Computed values

Q: What does r2SCAN meta-GGA give for BeV4Se7S (R3m)?
A: The volumetric mass density is 5.21 g/cm^3, the E_hull (compound itself excluded from the hull) is 5 meV/atom and the cohesive energy is 4.29 eV/atom.

When Bi4Ti3O12 (Aea2) is measured, the density is 7.85 g/cm³ (orthorhombic).
Q: What does r²SCAN+rVV10 give for orthorhombic Bi4Ti3O12 (Aea2)?
A: The volumetric mass density is 8.09 g/cm^3, the E_hull (compound itself excluded from the hull) is -26 meV/atom and the cohesive energy is 5.47 eV/atom.

Q: What does r²SCAN+U give for MoBO3 (P6322)?
A: The volumetric mass density is 4.99 g/cm^3 and the E_hull (compound itself excluded from the hull) is 64 meV/atom.

Q: What does r2SCAN meta-GGA give for SrCu2As2 (I4/mmm)?
A: The volumetric mass density is 6.38 g/cm^3, the E_hull (compound itself excluded from the hull) is 11 meV/atom, the cohesive energy is 3.66 eV/atom and the Fermi-level density of states is 0.35 per eV per atom.

Q: What does r2SCAN meta-GGA give for Zr4CN (I4_1md)?
A: The volumetric mass density is 6.49 g/cm^3, the E_hull (compound itself excluded from the hull) is 32 meV/atom, the cohesive energy is 6.89 eV/atom and the Fermi-level density of states is 0.62 per eV per atom.

Task: estimate the r2SCAN meta-GGA result for MgTi4GeN4 (P6_3/mmc).
Answer: volumetric mass density 5.27 g/cm^3, E_hull (compound itself excluded from the hull) 55 meV/atom, cohesive energy 5.90 eV/atom and Fermi-level density of states 0.33 per eV per atom

Q: What does r²SCAN+U give for Ca3Al2Cr3O12 (Ia-3d)?
A: The volumetric mass density is 3.85 g/cm^3 and the E_hull (compound itself excluded from the hull) is 60 meV/atom.

Task: estimate the r²SCAN+rVV10 result for Nd(OH)2F (P2_1/m).
Answer: volumetric mass density 5.18 g/cm^3 and E_hull (compound itself excluded from the hull) -5 meV/atom

When Al2SiO5 (γ) is measured, the density is 3.18 g/cm³.
Task: estimate the GGA-PBEsol result for Al2SiO5 (I41/amd).
Answer: volumetric mass density 3.35 g/cm^3 and E_hull (compound itself excluded from the hull) 18 meV/atom

When InSe (phase not stated) is measured, the density is 5560 kg/m³, or 5.56 g/cm³.
Task: estimate the r²SCAN+rVV10 result for B1 InSe.
Answer: volumetric mass density 6.50 g/cm^3, E_hull (compound itself excluded from the hull) 98 meV/atom, cohesive energy 3.23 eV/atom and Fermi-level density of states 0.50 per eV per atom

Task: estimate the r2SCAN meta-GGA result for NaCuS2 (C2/m).
Answer: volumetric mass density 3.01 g/cm^3, E_hull (compound itself excluded from the hull) 60 meV/atom, cohesive energy 3.33 eV/atom and Fermi-level density of states 0.17 per eV per atom

Task: estimate the r2SCAN meta-GGA result for BeB2O4 (P-1).
Answer: volumetric mass density 3.16 g/cm^3, E_hull (compound itself excluded from the hull) 20 meV/atom and cohesive energy 6.62 eV/atom

In experiments on CaGeO3 (perovskite, Pnma), the density is 5.17 g/cm³.
Q: What does r2SCAN meta-GGA give for CaGeO3 (Imma)?
A: The volumetric mass density is 5.15 g/cm^3 and the cohesive energy is 5.36 eV/atom.

Q: What does r2SCAN meta-GGA give for Be3V2O8 (C2)?
A: The volumetric mass density is 3.38 g/cm^3, the E_hull (compound itself excluded from the hull) is 94 meV/atom and the cohesive energy is 5.96 eV/atom.

Task: estimate the r2SCAN meta-GGA result for CaGa2N2 (P6_3/mmc).
Answer: volumetric mass density 5.23 g/cm^3, E_hull (compound itself excluded from the hull) 9 meV/atom and cohesive energy 4.24 eV/atom

In experiments on Ga2S3 (monoclinic, Cc), the density is 3.7 g/cm³ (298 K).
Q: What does optB86b-vdW give for Ga2S3 (R-3m)?
A: The volumetric mass density is 4.12 g/cm^3 and the E_hull (compound itself excluded from the hull) is 116 meV/atom.